DFT results

gaseous MoCl4(thf)2, name: tetrachlorobis(tetrahydrofuran)molybdenum | ωB97M-V//ωB97X-D3(BJ) | Mo(4d) character of the attached electron's orbital at the anion's equilibrium geometry 70 % | Cl(3p) character of the attached electron's orbital at the anion's equilibrium geometry 26 % | RMS orbital radius of the additional electron in the relaxed negative ion 1.7 Å